First-principles data

C4H7I2NS2 (space group Cc), P = 10 GPa; PBEsol+D3; harmonic average of the effective mass of holes over crystal directions 1.220 m₀
intermetallic CaRuIn (space group Pnma); DFT-r2SCAN; B0 74 GPa
intermetallic Ca2In (space group Cmc2_1); DFT-r2SCAN; total energy with respect to the P-62m structure 110.8 meV/atom
Pb3ZnSe3Te (space group Pmm2); mTASK; harmonic average of the effective mass of holes over crystal directions 0.593 m₀